Within r2SCAN+rVV10, the reaction C4H7O2* + H2 → nPrCOOH + H* at a full inhibitor layer of butanoic acid (bound by nPrCOOH + OH* → C4H7O2* + H2O; 0.7 per nm²) on model SiOCH: methylated a-SiO2, 2.8 Si-CH3 nm⁻², 1.4 OH nm⁻² (1.45 nm² cell) (remark: this method missed its lab check on layers' densities and losses; one patch of a glass that a learned potential made; the slab may have a lower form) is found to have an E_a from the adsorbed state of 1.50 eV, an E_TS − E(separated reactants) of 1.41 eV, an energy of the adsorbed products relative to the separated reactants of 0.62 eV, a reaction energy from the separated reactants to the separated products of 1.22 eV and a by-product desorption energy of 0.61 eV. Within optB88-vdW//r2SCAN+rVV10, the reaction MoO2Cl2 → MoOCl2* + O* on (110)-oriented Mo with a (2×1) superstructure of O in threefold hollows (one O per two surface Mo atoms) (1.12 nm² cell) (remark: r2SCAN+rVV10 missed its lab check on barriers; a bond of the adsorbed molecule is much longer than in the gas; a higher saddle may lie on the way) is found to have an E_a from the adsorbed state of 0.31 eV. Within HSE06-D3(BJ)//r2SCAN+rVV10, (cyclopentadienyl)tris(dimethylamido)hafnium adsorbed on OH-terminated monoclinic HfO2(-111) (2.3 terminal and 2.3 bridging OH nm⁻²) (1.31 nm² cell) (remark: not checked against measurements) is found to have an E_ads of the molecule (negative = bound) of -1.64 eV. Within optB88-vdW//r2SCAN+rVV10, the reaction MoCl5 → MoCl4* + Cl* at a full inhibitor layer of isopropanol (bound by iPrOH → C3H7O* + ½ H2; 5.0 per nm²) on clean TiN (100) facet (1.78 nm² cell) (remark: not checked against measurements; a product has no bond to the surface, and might desorb) is found to have an energy of the adsorbed products relative to the separated reactants of -2.03 eV. The reaction Ru(tmm)(CO)3 → Ru(tmm)(CO)2* + CO (Ru(tmm)(CO)3 = tricarbonyl(trimethylenemethane)ruthenium) at a full inhibitor layer of butanethiol (bound by BuSH + OH* → C4H9S* + H2O; 4.1 per nm²), less one molecule per cell, on amorphous MoO3 slab with a surface OH density of 4.1 per nm², modeling the native oxide on molybdenum (1.46 nm² cell) was studied in rev-vdW-DF2//r2SCAN+rVV10 (remark: not checked against measurements; from a constrained structure, not a true saddle; one patch of a glass that a learned potential made), where its E_TS − E(separated reactants) equals 1.58 eV, its E_a from the adsorbed state equals 2.28 eV and its shift of the transition-state energy by the inhibitor, inhibited less uninhibited surface, each at its best site equals 0.72 eV. MoCl5 adsorbed on a full inhibitor layer of butanethiol (bound by BuSH → C4H9S* + ½ H2; 6.5 per nm²), less one molecule per cell, on bare NiAl(110) (0.92 nm² cell, gas at 10 Pa) was studied in transition-state theory on r2SCAN+rVV10 (remark: not checked against measurements; each molecule is taken to wait as the bound ion; the adsorbed precursor is ionized, so this holds only at about one per cell; the reference layer relaxed to a lower form; with estimated vibrations), where its log10 of the fractional coverage of physisorbed or chemisorbed intact molecules in equilibrium with the gas at 400 °C, not counting reactions equals -1.3. Within transition-state theory on optB88-vdW//r2SCAN+rVV10, the reaction Ru(acac)3 → C15H20O6Ru* + H* (by C-H scission; Ru(acac)3 = tris(acetylacetonato)ruthenium) on Pt (111), bare (1.67 nm² cell, gas at 10 Pa) (remark: r2SCAN+rVV10 missed its lab check on sticking probabilities) is found to have a log10 k_r (reverse reaction, k_r in s⁻¹) at 250 °C of -0.2. Tetrakis(dimethylamido)hafnium adsorbed on a full inhibitor layer of benzoic acid (bound by PhCOOH + NH2* → C7H5O2* + NH3; 4.3 per nm²) on a-Si3N4 with an areal density of 4.3 per nm² for NH2 and 4.3 per nm² for NH (1.16 nm² cell) was studied in r2SCAN+rVV10 (remark: one patch of a glass that a learned potential made; the slab has a lower form), where its shortest hafnium–hydrogen distance, from the molecule to an inhibitor equals 3.27 Å, its height of the precursor's Hf relative to the undisturbed layer's topmost non-H atom equals 2.8 Å and its adsorbate net charge from Bader analysis equals 0.02 e. Within r2SCAN+rVV10, the reaction MoO2(acac)2 → C10H13MoO6* + H* (by C-H scission; MoO2(acac)2 = bis(acetylacetonato)dioxomolybdenum) at a full inhibitor layer of acetic acid (bound by AcOH → C2H3O2* + ½ H2; 7.4 per nm²), less one molecule per cell, on W (110), bare (1.48 nm² cell) is found to have a Bader partial charge on the reacting W atom in the transition-state structure of 0.20 e, a Bader partial charge on the reacting C atom in the transition-state structure of -0.18 e and a Bader partial charge on the reacting H atom in the transition-state structure of -0.17 e. Within transition-state theory on r2SCAN+rVV10, the reaction Hf(NMe2)4 → Hf(NMe2)3* + NMe2* (Hf(NMe2)4 = tetrakis(dimethylamido)hafnium) at a full inhibitor layer of isopropanol (bound by iPrOH → C3H7O* + ½ H2; 3.4 per nm²), less one molecule per cell, on Cu (111), bare (1.48 nm² cell, gas at 10 Pa) (remark: not checked against measurements; an unconfirmed saddle; the inhibitors move aside, over an unknown barrier; the product can fall back, so it assumes a further step that takes 1 s; with estimated vibrations) is found to have a log10 of the site-normalised net rate (s⁻¹) at 150 °C, parallel reactions not considered of -19.2, a log10 of the site-normalised net rate (s⁻¹) at 250 °C, parallel reactions not considered of -19.1 and a log10 of the site-normalised net rate (s⁻¹) at 350 °C, parallel reactions not considered of -19.0. The reaction MoO2Cl2 → MoO2Cl* + Cl* at a full inhibitor layer of (dimethylamino)trimethylsilane (bound by SiMe3(NMe2) → SiC5H14N* + ½ H2; 2.2 per nm²), less one molecule per cell, on Ru (10-10), bare (0.92 nm² cell, gas at 10 Pa) was studied in transition-state theory on rev-vdW-DF2//r2SCAN+rVV10 (remark: not checked against measurements; its electronic state is in doubt; r2SCAN+rVV10's magnetism here may be an artefact; the product can fall back, so it assumes a further step that takes 1 s; with estimated vibrations), where its log10 of the site-normalised net rate (s⁻¹) at 250 °C, parallel reactions not considered equals 4.1, its log10 of the site-normalised net rate (s⁻¹) at 400 °C, parallel reactions not considered equals 3.6 and its log10 of the site-normalised net rate (s⁻¹) at 550 °C, parallel reactions not considered equals 3.0. The reaction hexyne → C6H9* + H* (by C-H scission, on the surface's metal atoms; hexyne = 3-hexyne) on pristine cubic TaN(100), distorted (1.54 nm² cell) was studied in r2SCAN+rVV10 (remark: a structure isn't fully relaxed; the ideal slab's distortion is peculiar to this cell), where its Bader partial charge on the reacting Ta atom in the transition-state structure equals 1.87 e, its Bader partial charge on the reacting C atom in the transition-state structure equals -0.27 e and its Bader partial charge on the reacting H atom in the transition-state structure equals -0.16 e. Within transition-state theory on r2SCAN+rVV10, Mo(CO)6 adsorbed on clean TiC (100) facet (1.21 nm² cell, gas at 10 Pa) (remark: not checked against measurements) is found to have a log10 of the fractional coverage of physisorbed or chemisorbed intact molecules in equilibrium with the gas at 250 °C, not counting reactions of -2.0. Tricarbonyl(trimethylenemethane)ruthenium adsorbed on a full inhibitor layer of butanethiol (bound by BuSH → C4H9S* + H*; 4.4 per nm²) on bare NiSi(010) slab cut from the Pnma cell with b as its shortest edge (1.13 nm² cell) was studied in transition-state theory on r2SCAN+rVV10 (remark: not checked against measurements; the slab has a lower form; with estimated vibrations), where its activation energy for molecular desorption from the Arrhenius equation at 250 °C equals 0.47 eV, its log10 of the desorption prefactor of the molecularly adsorbed species in s⁻¹ at 250 °C equals 17.6, its log10 of the molecular desorption rate constant in s⁻¹ at 150 °C equals 11.9 and its log10 of the molecular desorption rate constant in s⁻¹ at 250 °C equals 13.0. The reaction O-H* + MoCl5 → O-MoCl4* + HCl at a full inhibitor layer of aniline (bound by aniline + OH* → C6H6N* + H2O; 3.3 per nm²) on (0001)-oriented hexagonal La2O3 with a hydroxyl-terminated surface carrying 10.0 OH sites per nm² (1.20 nm² cell) was studied in rev-vdW-DF2//r2SCAN+rVV10 (remark: not checked against measurements; a surface atom is drawn up, over an unknown barrier; from a constrained structure, not a true saddle; the adsorbed precursor is ionized, so this holds only at about one per cell; the reference layer relaxed to a lower form; the slab has a lower form; the surface has many forms, and lower ones may exist; the true top may be higher), where its E_a from the adsorbed state equals 1.15 eV. Within r2SCAN+rVV10, the reaction RuCpEt(CO)2 → Ru(C5H5)(CO)2* + Et* (RuCpEt(CO)2 = dicarbonyl(cyclopentadienyl)(ethyl)ruthenium) on Co native oxide surface model: wurtzite CoO(0001), 5.7 OH/nm², all bridging (1.40 nm² cell) (remark: this method missed its lab check on barriers; a lower path may exist; the saddle may be that of another motion) is found to have an E_a from the adsorbed state of 1.76 eV and an E_TS − E(separated reactants) of 0.89 eV. MoCl5 adsorbed on a full inhibitor layer of aniline (bound by aniline → C6H6N* + ½ H2; 2.4 per nm²) on Ta (110), bare (1.23 nm² cell) was studied in transition-state theory on r2SCAN+rVV10 (remark: not checked against measurements; the adsorbed precursor is ionized, so this holds only at about one per cell; with estimated vibrations), where its activation energy for molecular desorption from the Arrhenius equation at 400 °C equals 2.34 eV, its log10 of the desorption prefactor of the molecularly adsorbed species in s⁻¹ at 400 °C equals 16.8, its log10 of the molecular desorption rate constant in s⁻¹ at 250 °C equals -5.8, its log10 of the molecular desorption rate constant in s⁻¹ at 400 °C equals -0.7 and its log10 of the molecular desorption rate constant in s⁻¹ at 550 °C equals 2.5. Within transition-state theory on r2SCAN+rVV10, the reaction Si-H* + SiCl4 → Si-Cl* + SiHCl3 on H-terminated Si0.5Ge0.5(100)-(2×1) (one H per dimer atom) (1.22 nm² cell, gas at 10 Pa) (remark: this method missed its lab check on sticking probabilities; one random arrangement of the alloy; with estimated vibrations) is found to have a log10 of the site-normalised net rate (s⁻¹) at 150 °C, parallel reactions not considered of -15.6, a log10 of the site-normalised net rate (s⁻¹) at 250 °C, parallel reactions not considered of -12.6, a log10 of the site-normalised net rate (s⁻¹) at 350 °C, parallel reactions not considered of -10.5 and a log10 of the site-normalised net rate (s⁻¹) at 450 °C, parallel reactions not considered of -9.0. The reaction C4H12NOSi* + H* → C4H13NOSi at a full inhibitor layer of bis(dimethylamino)dimethylsilane (bound by SiMe2(NMe2)2 + H* → SiC4H12N* + C2H7N; 1.9 per nm²) on amorphous RuO2 film on Ru(0001) bearing 3.8 OH/nm² (model of the native oxide on Ru) (1.57 nm² cell) was studied in r2SCAN+rVV10 (remark: one patch of a glass that a learned potential made), where its d_TS(H–O) of the bond formed in the reaction equals 1.23 Å, its O–H separation at the saddle point for the bond that breaks equals 1.20 Å, its shorter of the two scissile oxygen–ruthenium bond distances at the transition state equals 2.08 Å, its longer of the two scissile O–Ru bond lengths in the TS geometry equals 3.65 Å, its lower bound on the magnitude of the imaginary vibrational frequency at the transition state equals 980 1/cm and its zero-point energy change from the reactant state to the transition state equals -0.08 eV. Tris(acetylacetonato)ruthenium adsorbed on hydroxylated monoclinic ZrO2(-111), with 4.5 bridging OH per nm² (1.33 nm² cell) was studied in optB88-vdW//r2SCAN+rVV10 (remark: not checked against measurements; a lower, reacted state exists), where its E_ads of the molecule (negative = bound) equals -1.48 eV. The reaction Mo(PhEt)2 → Mo(PhEt)* + PhEt (Mo(PhEt)2 = bis(ethylbenzene)molybdenum) on amorphous InGaZnO4 with 6.9×10¹⁴ OH/cm² (1.16 nm² cell, gas at 10 Pa) was studied in transition-state theory on rev-vdW-DF2//r2SCAN+rVV10 (remark: this method missed its lab check on sticking probabilities; a lower path may exist; an electron probably moves on adsorption; crowded by its periodic images; one patch of a glass that a learned potential made; the slab has a lower form), where its Arrhenius activation energy referenced to the adsorbed state at 250 °C equals 1.54 eV and its log10 of the rate constant from the adsorbed state in s⁻¹ at 250 °C equals -1.6. The reaction Si-H* + Ru(tmm)(CO)3 → Si-Ru(CO)3(tmm·H)* (Ru(tmm)(CO)3 = tricarbonyl(trimethylenemethane)ruthenium) on Si(100)-(2×1):NH2,H (one pair per dimer, NH2 confined to one side of the dimer row) (1.18 nm² cell, gas at 10 Pa) was studied in transition-state theory on optB88-vdW//r2SCAN+rVV10 (remark: r2SCAN+rVV10 missed its lab check on sticking probabilities; from a constrained structure, not a true saddle; the product can fall back, so it assumes a further step that takes 1 s; with estimated vibrations), where its log10 of the site-normalised net rate (s⁻¹) at 150 °C, parallel reactions not considered equals -14.6, its log10 of the site-normalised net rate (s⁻¹) at 250 °C, parallel reactions not considered equals -12.1, its log10 of the site-normalised net rate (s⁻¹) at 350 °C, parallel reactions not considered equals -10.4 and its log10 of the site-normalised net rate (s⁻¹) at 450 °C, parallel reactions not considered equals -10.1. The reaction O-H* + HfCl4 → O-HfCl3* + HCl at a full inhibitor layer of butylphosphonic acid (bound by BuPO3H2 + OH* → PC4H10O3* + H2O; 1.4 per nm²), less one molecule per cell, on amorphous WO3 with 4.1 OH/nm² (model of the native oxide on W) (1.46 nm² cell, gas at 10 Pa) was studied in transition-state theory on rev-vdW-DF2//r2SCAN+rVV10 (remark: not checked against measurements; one patch of a glass that a learned potential made; with estimated vibrations), where its log10 of the site-normalised net rate (s⁻¹) at 150 °C, parallel reactions not considered equals 4.0, its log10 of the site-normalised net rate (s⁻¹) at 250 °C, parallel reactions not considered equals 3.5 and its log10 of the site-normalised net rate (s⁻¹) at 350 °C, parallel reactions not considered equals 3.0. Within rev-vdW-DF2//r2SCAN+rVV10, the reaction Hf(NMe2)4 → Hf(NMe2)3* + NMe2* (Hf(NMe2)4 = tetrakis(dimethylamido)hafnium) at a full inhibitor layer of ethanol (bound by EtOH → C2H5O* + H*; 5.1 per nm²), less one molecule per cell, on clean C54-TiSi2(001) (1.57 nm² cell) (remark: not checked against measurements; a lower path may exist; from a constrained structure, not a true saddle; the slab has a lower form) is found to have an E_TS − E(separated reactants) of 0.69 eV, an E_a from the adsorbed state of 1.42 eV and a shift of the transition-state energy by the inhibitor, inhibited less uninhibited surface, each at its best site of 3.31 eV.